Relaxed structures from a DFT study of vanadium (V, which isn't a vacancy) on Al's site in YAl3N4 (Cm)

They can include metastable forms and reference structures, such as a clean host or a free molecule. Learned potentials proposed many of the starting structures, and made any amorphous part.

A periodic cell (Al53N72VY18, charge +1, atomic moments summing to 0.9 μB), relaxed in r2SCAN with forces of up to 0.13 eV/Å left:
144
Lattice="-6.4205 -3.2708 -10.0826 -5.9223 -11.4476 0.0128 -11.8446 6.5415 0.0256" pbc="T T T"
Y -18.25 -9.8 -10.038
Y -18.252 -6.552 -10.039
N -12.189 -13.083 -8.726
N -12.189 -9.812 -8.729
N -12.191 -6.542 -8.726
N -18.11 -4.911 -8.716
N -12.192 -3.27 -8.721
N -18.113 -1.635 -8.709
N -12.188 0.007 -8.73
N -18.111 1.638 -8.712
N -15.429 -9.822 -8.614
N -21.346 -8.175 -8.582
N -18.045 -8.176 -8.611
N -9.522 -8.177 -8.614
N -15.427 -6.531 -8.613
N -21.362 -4.904 -8.584
N -9.523 -4.908 -8.617
N -15.445 -3.27 -8.599
N -9.523 -1.636 -8.617
N -15.44 0.002 -8.598
Al -10.484 -9.808 -7.988
Al -22.333 -6.533 -7.959
Al -10.483 -6.543 -7.988
Al -16.412 -4.878 -7.963
Al -10.485 -3.276 -7.985
Al -16.41 -1.631 -7.969
Al -10.49 -0.027 -7.978
Al -16.411 1.632 -7.971
V -16.343 -8.176 -7.931
Al -13.643 -9.824 -7.599
Al -19.628 -8.176 -7.564
Al -13.645 -6.529 -7.597
Al -19.6 -4.901 -7.605
Al -7.753 -4.909 -7.631
Al -13.675 -3.268 -7.614
Al -19.599 -1.635 -7.604
Al -7.751 -1.64 -7.63
Al -13.677 -0.004 -7.617
N -13.553 -11.454 -6.629
N -13.592 -8.177 -6.629
N -19.468 -6.542 -6.611
N -7.632 -6.543 -6.644
N -13.555 -4.9 -6.623
N -19.474 -3.273 -6.616
N -7.631 -3.273 -6.648
N -13.551 -1.632 -6.63
N -13.547 1.637 -6.624
N -11.069 -9.806 -6.12
N -16.982 -8.176 -6.103
N -11.068 -6.545 -6.12
N -16.97 -4.899 -6.1
N -11.051 -3.273 -6.115
N -16.974 -1.632 -6.103
N -5.131 -1.634 -6.131
N -11.049 -0.006 -6.115
N -16.976 1.636 -6.106
Al -11.94 -11.449 -5.599
Al -11.952 -8.175 -5.599
Al -17.873 -6.505 -5.566
Al -6.02 -6.54 -5.615
Al -11.94 -4.903 -5.597
Al -17.863 -3.261 -5.584
Al -6.02 -3.271 -5.62
Al -11.941 -1.644 -5.598
Al -11.951 1.599 -5.579
Y -9.138 -9.805 -5.035
Y -15.045 -8.173 -4.973
Y -9.136 -6.542 -5.036
Y -15.044 -4.898 -5.003
Y -9.121 -3.273 -5.029
Y -15.048 -1.637 -5.012
Y -3.21 -1.633 -5.036
Y -9.12 -0.012 -5.022
Y -15.056 1.629 -5.011
N -8.987 -11.442 -3.686
N -8.991 -8.175 -3.686
N -8.992 -4.911 -3.68
N -14.902 -3.266 -3.656
N -8.987 -1.643 -3.675
N -14.905 -0.001 -3.666
N -8.983 1.625 -3.672
N -14.906 3.269 -3.67
N -12.249 -8.178 -3.565
N -14.901 -6.53 -3.649
N -6.317 -6.542 -3.575
N -12.239 -4.905 -3.558
N -6.317 -3.273 -3.579
N -12.238 -1.635 -3.56
N -6.316 -0.001 -3.576
N -12.234 1.635 -3.562
N -18.157 -6.537 -3.549
N -18.159 -3.269 -3.547
Al -7.281 -8.176 -2.954
Al -7.277 -4.908 -2.955
Al -13.192 -6.538 -2.919
Al -19.129 -4.897 -2.918
Al -13.196 -3.268 -2.923
Al -7.275 -1.637 -2.949
Al -13.203 -0.004 -2.926
Al -7.275 1.629 -2.937
Al -13.203 3.271 -2.928
Al -10.478 -8.184 -2.583
Al -16.391 -6.537 -2.551
Al -10.479 -4.908 -2.582
Al -16.392 -3.268 -2.558
Al -4.549 -3.274 -2.59
Al -10.476 -1.633 -2.576
Al -16.392 -0.002 -2.561
Al -4.548 -0.004 -2.59
Al -10.466 1.633 -2.564
N -10.352 -9.815 -1.595
N -10.366 -6.547 -1.589
N -16.265 -4.903 -1.567
N -4.424 -4.907 -1.604
N -10.363 -3.272 -1.585
N -16.265 -1.636 -1.572
N -4.425 -1.639 -1.608
N -10.348 -0.002 -1.585
N -10.344 3.272 -1.585
N -7.849 -8.177 -1.085
N -7.849 -4.907 -1.085
N -7.843 -1.637 -1.079
N -13.767 0.002 -1.061
N -1.928 0.003 -1.092
N -7.846 1.634 -1.072
N -13.766 3.272 -1.064
N -13.753 -6.537 -1.047
N -13.753 -3.27 -1.049
Al -8.739 -9.812 -0.569
Al -8.733 -6.546 -0.608
Al -2.813 -4.903 -0.575
Al -8.731 -3.268 -0.605
Al -2.814 -1.635 -0.579
Al -8.732 -0.002 -0.562
Al -8.73 3.271 -0.557
Al -14.654 -4.903 -0.549
Al -14.654 -1.632 -0.545
Y -5.92 -8.179 0.006
Y -5.919 -4.904 0.004
Y -5.912 -1.631 0.009
Y -11.842 0.005 0.024
Y -0.004 0 -0.002
Y -5.916 1.632 0.009
Y -11.842 3.27 0.026

A periodic cell (Al26N36VY9, charge +2), relaxed in HSE06 with forces of up to 0.21 eV/Å left:
72
Lattice="0 -9.8123 0 9.1326 0 5.0285 -8.6343 -4.9061 5.0669" pbc="T T T"
Y 0.033 -9.817 0.043
N 0.158 -8.171 1.347
N 0.142 -4.908 1.348
N 0.159 -1.647 1.349
Al 1.863 -8.16 2.087
Al 1.859 -4.908 2.069
Al 1.863 -1.655 2.087
Al -1.336 -8.185 2.443
Al -1.356 -4.907 2.431
Al -1.336 -1.631 2.443
N -1.216 -9.814 3.428
N 4.728 -8.184 3.415
N -1.248 -6.548 3.438
N 4.709 -4.906 3.423
N -1.247 -3.268 3.439
N 4.729 -1.627 3.415
N 1.283 -4.908 3.944
N -4.628 -9.813 3.952
N 1.29 -8.169 3.964
N -4.61 -6.539 3.977
N -4.612 -3.275 3.976
N 1.288 -1.644 3.964
Al 0.397 -6.536 4.375
Al 0.397 -3.28 4.376
Al -5.512 -11.442 4.479
Al 0.394 -9.814 4.461
Al -5.51 -8.184 4.481
Al 6.309 -8.121 4.467
Al -5.504 -4.908 4.487
Al 6.312 -4.907 4.464
Al 6.311 -1.693 4.467
Y -2.708 -9.81 5.028
Y 3.222 -8.172 5.041
Y 3.21 -4.909 5.033
Y 3.22 -1.647 5.041
Y -8.62 -11.443 5.07
Y -8.622 -8.184 5.068
Y -2.693 -6.523 5.067
Y -2.696 -3.288 5.065
N -2.569 -11.457 6.369
N 3.351 -9.816 6.364
N -2.57 -8.166 6.37
N 3.359 -6.538 6.383
N 3.36 -3.28 6.382
N -5.813 -11.447 6.521
N 0.095 -9.812 6.518
N -5.813 -8.181 6.522
N 6.032 -8.181 6.464
N -5.784 -4.908 6.527
N -2.425 -4.904 6.514
N 6.022 -4.908 6.489
N 6.032 -1.633 6.465
N 0.045 -6.484 6.561
N 0.048 -3.33 6.559
Al 5.057 -9.813 7.109
Al 5.072 -6.536 7.123
Al 5.071 -3.279 7.123
Al -0.894 -11.408 7.161
Al -0.895 -8.215 7.162
V -0.817 -4.906 7.178
Al -4.051 -11.437 7.492
Al 1.888 -9.813 7.493
Al -4.052 -8.187 7.492
Al 1.949 -6.538 7.552
Al -4.092 -4.906 7.558
Al 1.949 -3.276 7.55
N 2 -11.449 8.485
N 2.002 -8.178 8.486
N 2.002 -4.907 8.517
N -1.372 -4.907 8.936
N -1.422 -11.438 9.013
N -1.422 -8.189 9.013

A periodic cell (Al26N36VY9, charge +1, net moment 1 μB), relaxed in HSE06:
72
Lattice="0 -9.8123 0 9.1326 0 5.0285 -8.6343 -4.9061 5.0669" pbc="T T T"
Y 0.006 -9.816 0.03
N 0.152 -8.172 1.345
N 0.143 -4.908 1.345
N 0.151 -1.646 1.345
Al 1.859 -8.168 2.084
Al 1.856 -4.907 2.078
Al 1.859 -1.646 2.084
Al -1.341 -4.91 2.448
Al -1.333 -8.179 2.454
Al -1.333 -1.64 2.454
N -1.213 -9.816 3.435
N 4.713 -8.179 3.425
N 4.712 -4.908 3.425
N 4.713 -1.636 3.426
N -1.233 -6.547 3.451
N -1.233 -3.274 3.451
N 1.291 -4.906 3.949
N -4.625 -9.812 3.963
N 1.295 -8.173 3.954
N -4.627 -6.535 3.973
N -4.628 -3.277 3.972
N 1.293 -1.639 3.953
Al 0.403 -6.542 4.43
Al 0.402 -3.272 4.43
Al -5.516 -11.444 4.482
Al 0.404 -9.813 4.455
Al -5.516 -8.181 4.483
Al 6.312 -8.145 4.465
Al -5.527 -4.907 4.478
Al 6.322 -4.906 4.456
Al 6.313 -1.667 4.464
Y -2.703 -9.811 5.042
Y 3.217 -8.174 5.044
Y 3.216 -4.91 5.039
Y 3.216 -1.642 5.043
Y -8.621 -11.445 5.067
Y -8.621 -8.183 5.066
Y -2.708 -6.529 5.065
Y -2.71 -3.281 5.064
N -2.56 -11.455 6.379
N 3.358 -9.815 6.374
N -2.562 -8.168 6.379
N 3.363 -6.54 6.384
N 3.363 -3.277 6.382
N -5.811 -11.447 6.523
N 0.104 -9.812 6.509
N -5.811 -8.179 6.524
N 6.033 -8.178 6.485
N 0.11 -6.534 6.511
N -5.799 -4.907 6.523
N -2.487 -4.904 6.482
N 6.03 -4.907 6.496
N 0.113 -3.278 6.51
N 6.033 -1.636 6.485
Al -0.865 -11.426 7.144
Al 5.063 -9.813 7.12
Al -0.866 -8.197 7.144
Al 5.07 -6.538 7.124
Al 5.069 -3.276 7.124
V -0.808 -4.905 7.166
Al -4.043 -11.443 7.499
Al 1.887 -9.815 7.495
Al -4.044 -8.185 7.5
Al 1.91 -6.551 7.514
Al -4.069 -4.907 7.539
Al 1.91 -3.266 7.514
N 2.003 -11.447 8.486
N 2.003 -8.182 8.485
N 1.968 -4.908 8.493
N -1.417 -11.444 9.007
N -1.417 -8.18 9.007
N -1.424 -4.906 8.98

A periodic cell (Al26N36VY9, net moment 2 μB), relaxed in HSE06:
72
Lattice="0 -9.8123 0 9.1326 0 5.0285 -8.6343 -4.9061 5.0669" pbc="T T T"
Y -0.012 -9.815 0.007
N 0.147 -8.174 1.337
N 0.148 -4.908 1.339
N 0.146 -1.643 1.337
Al 1.857 -8.18 2.076
Al 1.855 -4.906 2.082
Al 1.857 -1.633 2.075
Al -1.333 -8.177 2.453
Al -1.33 -4.91 2.454
Al -1.333 -1.641 2.453
N -1.213 -9.815 3.436
N 4.697 -8.17 3.438
N -1.219 -6.545 3.448
N 4.71 -4.908 3.431
N -1.219 -3.274 3.447
N 4.696 -1.645 3.439
N 1.298 -8.184 3.936
N 1.296 -1.627 3.934
N -4.624 -9.812 3.974
N 7.166 -9.812 4.016
N -4.634 -6.534 3.976
N 1.294 -4.905 3.952
N -4.635 -3.278 3.975
Al 0.409 -6.557 4.448
Al 0.408 -3.256 4.448
Al -5.515 -11.446 4.486
Al 0.404 -9.812 4.451
Al -5.516 -8.178 4.487
Al 6.308 -8.17 4.476
Al -5.538 -4.907 4.474
Al 6.326 -4.906 4.454
Al 6.308 -1.642 4.476
Y 3.207 -8.177 5.044
Y 3.218 -4.91 5.043
Y 3.204 -1.64 5.044
Y -8.627 -11.447 5.063
Y -2.698 -9.813 5.05
Y -8.628 -8.18 5.062
Y -2.704 -6.534 5.064
Y -2.705 -3.279 5.064
N -2.564 -11.451 6.39
N 3.36 -9.815 6.38
N -2.565 -8.175 6.391
N 3.372 -6.543 6.381
N -2.542 -4.906 6.434
N 3.372 -3.275 6.381
N -5.814 -11.447 6.522
N 0.109 -9.812 6.508
N -5.814 -8.178 6.522
N 6.024 -8.17 6.515
N 0.159 -6.619 6.471
N -5.813 -4.906 6.515
N 6.035 -4.907 6.504
N 0.16 -3.193 6.47
N 6.024 -1.643 6.515
Al -0.852 -11.432 7.129
Al 5.064 -9.813 7.13
Al -0.852 -8.192 7.129
Al 5.07 -6.541 7.132
Al 5.07 -3.273 7.132
V -0.755 -4.905 7.157
Al -4.043 -11.448 7.509
Al 1.885 -9.815 7.498
Al -4.043 -8.181 7.509
Al 1.895 -6.567 7.487
Al -4.041 -4.908 7.533
Al 1.895 -3.251 7.487
N 2.008 -11.445 8.491
N 2.007 -8.185 8.49
N 1.954 -4.909 8.458
N -1.42 -11.449 9.007
N -1.421 -8.175 9.007

A periodic cell (Al26N36VY9, charge -1, net moment 3 μB), relaxed in HSE06 with forces of up to 0.14 eV/Å left:
72
Lattice="0 -9.8123 0 9.1326 0 5.0285 -8.6343 -4.9061 5.0669" pbc="T T T"
N 0.136 -8.181 1.314
N 0.159 -4.907 1.328
N 0.135 -1.633 1.314
Al 1.843 -8.19 2.062
Al 1.864 -4.905 2.076
Al 1.843 -1.622 2.062
Al -1.332 -8.175 2.449
Al -1.316 -4.91 2.449
Al -1.331 -1.643 2.449
N -1.219 -9.815 3.439
N -1.199 -6.543 3.428
N 4.712 -4.909 3.426
N -1.202 -3.276 3.429
N 4.661 -8.159 3.467
N 4.66 -1.661 3.469
N 1.29 -8.192 3.902
N 1.32 -4.904 3.939
N 1.288 -1.616 3.902
N -4.619 -9.811 3.983
N -4.618 -6.533 3.99
N -4.617 -3.278 3.991
N 7.092 -9.81 4.098
Al 0.404 -9.811 4.435
Al 6.331 -4.906 4.445
Al -5.505 -11.451 4.495
Al -5.505 -8.173 4.494
Al 6.283 -8.176 4.495
Al 0.417 -6.552 4.457
Al -5.526 -4.906 4.488
Al 0.415 -3.259 4.457
Al 6.283 -1.634 4.496
Y 3.234 -4.908 5.05
Y 3.164 -11.458 5.06
Y -2.694 -9.815 5.064
Y 3.168 -8.17 5.059
Y -2.672 -6.513 5.073
Y -2.671 -3.306 5.076
N 0.227 -12.924 6.415
N -2.56 -11.459 6.4
N 3.365 -9.814 6.387
N -2.561 -8.171 6.4
N 0.226 -6.699 6.415
N 3.392 -6.536 6.392
N -2.667 -4.911 6.438
N 3.393 -3.281 6.393
N -5.812 -11.451 6.518
N 0.116 -9.812 6.511
N -5.812 -8.173 6.518
N 6.018 -8.162 6.546
N -5.842 -4.906 6.519
N 6.046 -4.907 6.5
N 6.021 -1.651 6.545
Al -0.83 -11.439 7.117
Al 5.07 -9.813 7.136
Al -0.831 -8.185 7.117
Al 5.081 -6.538 7.148
V -0.759 -4.906 7.103
Al 5.082 -3.275 7.148
Al -4.044 -11.457 7.515
Al 1.892 -9.816 7.506
Al -4.044 -8.174 7.516
Al 1.893 -6.57 7.474
Al -4.091 -4.91 7.549
Al 1.893 -3.249 7.474
N 2.022 -11.447 8.495
N 2.021 -8.185 8.495
N 1.968 -4.91 8.452
N -1.422 -11.453 9.006
N -1.423 -8.168 9.005
Y 0.506 -11.448 10.082
Y 0.505 -8.178 10.081
Y 0.448 -4.907 10.06

A periodic cell (Al26N36VY9, charge -2, net moment 4 μB), relaxed in HSE06:
72
Lattice="0 -9.8123 0 9.1326 0 5.0285 -8.6343 -4.9061 5.0669" pbc="T T T"
N 0.123 -8.218 1.267
N 0.178 -4.906 1.316
N 0.122 -1.597 1.266
Al 1.814 -8.199 2.053
Al 1.876 -4.905 2.073
Al 1.814 -1.612 2.052
Al -1.331 -8.191 2.421
Al -1.303 -4.909 2.435
Al -1.331 -1.627 2.421
Al 4.467 -9.816 2.527
N -1.233 -9.814 3.436
N -1.184 -6.556 3.375
N 4.719 -4.909 3.414
N -1.187 -3.262 3.376
N 4.617 -8.142 3.504
N 4.617 -1.677 3.505
N 1.259 -8.188 3.888
N 1.346 -4.903 3.934
N 1.258 -1.619 3.887
N -4.615 -9.812 3.987
N -4.564 -6.544 4.004
N -4.564 -3.267 4.004
N 7.034 -9.811 4.087
Al 0.386 -9.81 4.424
Al 6.335 -4.906 4.441
Al -5.482 -11.463 4.5
Al -5.481 -8.161 4.5
Al 6.257 -8.18 4.502
Al 0.398 -6.527 4.464
Al -5.462 -4.906 4.53
Al 0.398 -3.283 4.463
Al 6.257 -1.631 4.502
Y 3.113 -11.471 5.085
Y -2.694 -9.816 5.074
Y 3.116 -8.158 5.085
Y -2.604 -6.496 5.086
Y 3.258 -4.907 5.052
Y -2.604 -3.323 5.086
N 0.272 -12.892 6.419
N -2.553 -11.463 6.411
N 3.362 -9.814 6.39
N -2.553 -8.168 6.41
N 0.272 -6.736 6.418
N 3.41 -6.528 6.404
N 3.411 -3.287 6.404
N -5.814 -11.457 6.517
N 0.123 -9.813 6.521
N -5.814 -8.166 6.516
N 6.015 -8.168 6.544
N -5.868 -4.906 6.548
N -2.806 -4.91 6.458
N 6.055 -4.907 6.493
N 6.017 -1.645 6.542
V -0.885 -4.908 7.05
Al -0.815 -11.447 7.119
Al 5.069 -9.812 7.135
Al -0.815 -8.179 7.119
Al 5.098 -6.542 7.161
Al 5.099 -3.27 7.16
Al -4.047 -11.469 7.516
Al 1.901 -9.816 7.524
Al -4.047 -8.163 7.517
Al 1.901 -6.541 7.488
Al 1.901 -3.278 7.489
N 2.04 -11.453 8.506
N 2.04 -8.179 8.506
N 2.096 -4.909 8.493
N -1.423 -11.459 9.012
N -1.424 -8.165 9.012
Y 0.432 -4.907 9.94
Y 0.511 -11.452 10.078
Y 0.511 -8.174 10.077

A periodic cell (Al26N36VY9, charge -4, net moment 2 μB), relaxed in HSE06 with forces of up to 0.12 eV/Å left:
72
Lattice="0 -9.8123 0 9.1326 0 5.0285 -8.6343 -4.9061 5.0669" pbc="T T T"
N 0.089 -8.209 1.232
N 0.141 -4.996 1.179
N 0.138 -1.578 1.222
Al 1.787 -8.204 2.028
Al 1.833 -4.973 1.967
Al 1.812 -1.601 2.037
Al -1.368 -8.214 2.396
Al -1.278 -4.979 2.403
Al -1.298 -1.609 2.399
Al 4.497 -9.748 2.545
Al 4.463 -6.451 2.511
Al 4.521 -3.2 2.51
N -1.233 -3.286 3.253
N -1.242 -9.828 3.435
N -1.221 -6.621 3.375
N 4.565 -8.074 3.517
N 4.548 -4.803 3.532
N 4.535 -1.593 3.55
N 1.272 -5.062 3.72
N 1.186 -1.652 3.827
N 1.246 -8.247 3.875
N -4.636 -9.793 3.978
N 7.136 -3.206 3.994
N -4.526 -13.086 4.067
N 7.01 -9.753 4.106
N -4.505 -6.554 4.061
N 6.984 -6.413 4.068
Al 0.397 -3.444 4.347
Al 0.36 -9.861 4.418
Al 0.379 -6.59 4.398
Al -5.443 -11.463 4.542
Al -5.493 -8.143 4.506
Al 6.202 -8.13 4.499
Al 6.205 -1.562 4.522
Al -5.405 -4.918 4.594
Al 6.173 -4.814 4.568
Y -2.528 -12.972 5.137
Y -2.727 -9.635 5.055
Y 3.091 -8.184 5.096
Y -2.508 -6.348 5.19
Y 2.99 -4.865 5.17
Y 2.974 -1.795 5.158
N 1.154 -3.573 6.054
N -2.781 -11.227 6.411
N 3.323 -9.873 6.369
N 0.24 -6.717 6.413
N 3.402 -6.554 6.427
N -5.849 -11.477 6.5
N -5.855 -8.172 6.49
N -2.605 -8.053 6.482
N -2.759 -4.737 6.487
N 3.715 -3.302 6.457
N 6.082 -11.4 6.563
N 0.056 -9.828 6.58
N 5.969 -8.18 6.56
N -5.851 -4.897 6.559
N 6.102 -4.939 6.571
V -0.549 -4.376 6.898
Al 5.041 -9.834 7.127
Al -0.865 -8.14 7.163
Al 5.1 -6.532 7.193
Al 5.306 -3.274 7.238
Al -1.112 -11.437 7.264
Al 1.88 -9.852 7.534
Al 1.892 -6.562 7.498
Al 2.221 -3.335 7.549
N 2.115 -11.481 8.512
N 2.018 -8.195 8.508
N 2.154 -4.966 8.553
Y 0.412 -11.523 9.912
Y 0.408 -4.899 9.904
Y 0.461 -8.18 10.073

A periodic cell (Al26N36VY9, charge -3, net moment 5 μB), relaxed in HSE06:
72
Lattice="0 -9.8123 0 9.1326 0 5.0285 -8.6343 -4.9061 5.0669" pbc="T T T"
N 0.124 -8.19 1.26
N 0.17 -4.862 1.284
N 0.129 -1.589 1.279
Al 1.822 -8.206 2.027
Al 1.822 -1.608 2.041
Al 1.862 -4.882 2.054
Al -1.332 -8.176 2.407
Al -1.303 -4.886 2.417
Al -1.327 -1.623 2.419
Al 4.484 -9.816 2.519
N -1.183 -6.53 3.348
N -1.221 -9.801 3.428
N 4.675 -4.929 3.449
N -1.173 -3.258 3.389
N 4.598 -8.147 3.521
N 4.628 -1.682 3.487
N 1.283 -8.212 3.843
N 1.338 -4.892 3.908
N 1.284 -1.609 3.885
N -4.515 -13.056 4.027
N -4.606 -9.809 3.985
N 7.199 -6.555 3.963
N -4.555 -6.541 4.031
N 7.156 -3.319 3.96
N 7.016 -9.777 4.147
Al 0.396 -9.805 4.42
Al 0.418 -6.552 4.383
Al -5.472 -11.458 4.495
Al -5.479 -8.161 4.5
Al 6.246 -8.165 4.52
Al -5.43 -4.886 4.535
Al 6.304 -4.929 4.467
Al 0.419 -3.26 4.456
Al 6.284 -1.634 4.451
Y 3.144 -11.447 5.071
Y -2.688 -9.859 5.063
Y 3.084 -8.124 5.113
Y -2.575 -6.537 5.103
Y 3.217 -4.899 5.086
Y -2.546 -3.337 5.141
N 0.31 -6.821 6.263
N 0.263 -12.872 6.4
N -2.571 -11.468 6.446
N 3.367 -9.799 6.384
N -2.595 -8.231 6.404
N 3.388 -6.504 6.449
N -2.813 -4.94 6.427
N 3.42 -3.254 6.405
N -5.824 -11.448 6.505
N 0.114 -9.814 6.532
N -5.809 -8.164 6.517
N -5.855 -4.902 6.536
N 6.04 -4.902 6.513
N 6 -8.148 6.567
N 6.022 -1.64 6.55
Al -0.823 -11.454 7.132
Al 5.074 -9.805 7.134
Al -0.85 -8.148 7.118
Al 5.081 -6.527 7.191
V -0.849 -5.231 7.17
Al 5.108 -3.256 7.176
Al -4.073 -11.472 7.531
Al 1.896 -9.812 7.515
Al -4.057 -8.185 7.526
Al 1.829 -6.518 7.523
Al 1.895 -3.248 7.476
N 2.047 -11.439 8.502
N 2.06 -8.195 8.497
N 2.134 -4.841 8.498
Y 0.448 -4.906 9.929
Y 0.48 -8.119 10.012
Y 0.512 -11.429 10.074

A periodic cell (Al26N36VY9, charge +2), relaxed in DD-RSH-CAM:
72
Lattice="0 -9.8123 0 9.1326 0 5.0285 -8.6343 -4.9061 5.0669" pbc="T T T"
Y 0.035 -9.814 0.036
N 0.157 -8.172 1.347
N 0.141 -4.909 1.344
N 0.157 -1.645 1.347
Al 1.861 -8.161 2.085
Al 1.856 -4.907 2.064
Al 1.861 -1.652 2.085
Al -1.333 -8.188 2.443
Al -1.354 -4.909 2.427
Al -1.332 -1.631 2.444
N -1.212 -9.815 3.43
N 4.731 -8.187 3.418
N -1.242 -6.549 3.433
N 4.711 -4.907 3.425
N -1.242 -3.271 3.434
N 4.73 -1.627 3.417
N 1.281 -4.906 3.938
N -4.627 -9.812 3.952
N 1.288 -8.168 3.962
N -4.61 -6.539 3.975
N -4.611 -3.272 3.973
N 1.287 -1.644 3.962
Al 0.398 -6.534 4.36
Al 0.397 -3.28 4.361
Al -5.509 -11.441 4.48
Al 0.393 -9.813 4.459
Al -5.509 -8.184 4.481
Al 6.307 -8.118 4.466
Al -5.499 -4.906 4.49
Al 6.31 -4.906 4.464
Al 6.307 -1.694 4.465
Y -2.707 -9.812 5.029
Y 3.221 -8.172 5.041
Y 3.211 -4.909 5.032
Y 3.22 -1.645 5.041
Y -8.619 -11.446 5.065
Y -8.62 -8.184 5.065
Y -2.691 -6.53 5.062
Y -2.693 -3.28 5.06
N -2.572 -11.456 6.373
N 3.349 -9.815 6.366
N -2.573 -8.168 6.372
N 3.358 -6.537 6.383
N 3.358 -3.281 6.382
N -5.814 -11.446 6.527
N 0.091 -9.812 6.527
N -5.814 -8.18 6.527
N 6.031 -8.182 6.466
N -5.782 -4.907 6.533
N -2.424 -4.904 6.506
N 6.02 -4.907 6.492
N 6.032 -1.631 6.466
N 0.031 -6.466 6.578
N 0.033 -3.347 6.575
Al 5.053 -9.813 7.108
Al 5.069 -6.536 7.122
Al 5.069 -3.279 7.12
Al -0.9 -11.411 7.164
Al -0.901 -8.213 7.164
V -0.829 -4.905 7.178
Al -4.05 -11.44 7.495
Al 1.891 -9.815 7.498
Al -4.05 -8.188 7.495
Al 1.958 -6.538 7.559
Al -4.083 -4.907 7.556
Al 1.958 -3.279 7.558
N 2.008 -11.451 8.488
N 2.008 -8.178 8.489
N 2.015 -4.908 8.521
N -1.372 -4.907 8.925
N -1.426 -11.436 9.013
N -1.426 -8.188 9.013

A periodic cell (Al26N36VY9, charge +1, net moment 1 μB), relaxed in DD-RSH-CAM with forces of up to 0.13 eV/Å left:
72
Lattice="0 -9.8123 0 9.1326 0 5.0285 -8.6343 -4.9061 5.0669" pbc="T T T"
Y 0.01 -9.817 0.028
N 0.151 -8.172 1.343
N 0.142 -4.908 1.341
N 0.151 -1.646 1.344
Al 1.855 -8.167 2.085
Al 1.851 -4.907 2.076
Al 1.855 -1.646 2.085
Al -1.336 -4.91 2.448
Al -1.328 -8.179 2.454
Al -1.328 -1.639 2.454
N -1.211 -9.815 3.436
N 4.715 -8.179 3.427
N 4.714 -4.908 3.427
N 4.715 -1.635 3.427
N -1.229 -6.547 3.451
N -1.23 -3.273 3.451
N 1.291 -4.906 3.948
N -4.625 -9.812 3.964
N 1.295 -8.172 3.955
N -4.626 -6.537 3.971
N -4.628 -3.276 3.971
N 1.293 -1.639 3.954
Al 0.402 -6.541 4.428
Al 0.401 -3.272 4.428
Al -5.517 -11.443 4.479
Al 0.404 -9.812 4.453
Al -5.518 -8.181 4.48
Al 6.312 -8.146 4.461
Al -5.523 -4.907 4.476
Al 6.32 -4.906 4.454
Al 6.313 -1.666 4.461
Y -2.703 -9.812 5.043
Y 3.218 -8.175 5.043
Y 3.215 -4.91 5.038
Y 3.216 -1.641 5.043
Y -8.622 -11.446 5.065
Y -8.622 -8.182 5.064
Y -2.709 -6.53 5.061
Y -2.711 -3.281 5.06
N -2.562 -11.456 6.377
N 3.356 -9.815 6.373
N -2.563 -8.168 6.377
N 3.36 -6.541 6.381
N 3.36 -3.277 6.38
N -5.812 -11.447 6.527
N 0.101 -9.812 6.514
N -5.812 -8.179 6.528
N 6.031 -8.178 6.487
N 0.106 -6.528 6.52
N -5.801 -4.907 6.528
N -2.489 -4.905 6.476
N 6.029 -4.907 6.5
N 0.109 -3.284 6.518
N 6.032 -1.635 6.488
Al -0.87 -11.427 7.145
Al 5.058 -9.813 7.12
Al -0.871 -8.197 7.145
Al 5.065 -6.538 7.122
Al 5.064 -3.276 7.121
V -0.814 -4.905 7.165
Al -4.039 -11.444 7.501
Al 1.891 -9.815 7.496
Al -4.039 -8.184 7.501
Al 1.916 -6.55 7.518
Al -4.062 -4.907 7.538
Al 1.915 -3.267 7.517
N 2.006 -11.447 8.486
N 2.006 -8.182 8.486
N 1.975 -4.908 8.497
N -1.418 -11.443 9.008
N -1.418 -8.181 9.008
N -1.421 -4.906 8.976

A periodic cell (Al26N36VY9, net moment 2 μB), relaxed in DD-RSH-CAM:
72
Lattice="0 -9.8123 0 9.1326 0 5.0285 -8.6343 -4.9061 5.0669" pbc="T T T"
Y 0 -9.815 0.016
N 0.146 -8.169 1.339
N 0.148 -4.908 1.336
N 0.145 -1.647 1.339
Al 1.852 -8.177 2.079
Al 1.851 -4.906 2.083
Al 1.853 -1.636 2.078
Al -1.329 -8.176 2.456
Al -1.323 -4.91 2.455
Al -1.329 -1.643 2.456
N -1.209 -9.815 3.437
N 4.705 -8.175 3.438
N -1.213 -6.545 3.45
N 4.713 -4.908 3.433
N -1.214 -3.275 3.449
N 4.704 -1.641 3.438
N 1.3 -8.184 3.938
N 1.298 -1.627 3.937
N -4.623 -9.811 3.976
N 7.178 -9.811 4.025
N -4.639 -6.536 3.971
N 1.294 -4.905 3.952
N -4.64 -3.276 3.971
Al 0.405 -9.812 4.448
Al -5.518 -11.444 4.484
Al -5.518 -8.18 4.484
Al 6.312 -8.172 4.477
Al 0.409 -6.558 4.451
Al -5.536 -4.907 4.471
Al 6.325 -4.906 4.451
Al 0.408 -3.254 4.45
Al 6.312 -1.639 4.477
Y 3.211 -8.178 5.042
Y 3.217 -4.909 5.042
Y 3.208 -1.638 5.042
Y -2.696 -9.813 5.053
Y -2.711 -6.54 5.053
Y -2.712 -3.274 5.053
N -2.563 -11.452 6.389
N 3.359 -9.815 6.379
N -2.564 -8.174 6.389
N 3.369 -6.544 6.378
N -2.561 -4.907 6.409
N 3.369 -3.273 6.377
N -5.813 -11.447 6.527
N 0.107 -9.812 6.512
N -5.813 -8.178 6.527
N 6.023 -8.17 6.521
N 0.158 -6.62 6.476
N -5.824 -4.906 6.518
N 6.034 -4.907 6.509
N 0.159 -3.193 6.476
N 6.023 -1.643 6.521
Al -0.852 -11.431 7.128
Al 5.059 -9.813 7.132
Al -0.853 -8.192 7.128
Al 5.063 -6.541 7.128
Al 5.063 -3.273 7.128
V -0.775 -4.905 7.155
Al -4.035 -11.448 7.511
Al 1.889 -9.815 7.499
Al -4.036 -8.181 7.511
Al 1.898 -6.567 7.488
Al -4.041 -4.908 7.524
Al 1.898 -3.25 7.488
N 2.01 -11.444 8.492
N 2.009 -8.186 8.491
N 1.956 -4.909 8.461
N -1.42 -11.449 9.007
N -1.421 -8.174 9.007
Y 0.505 -11.449 10.089
Y 0.505 -8.179 10.089
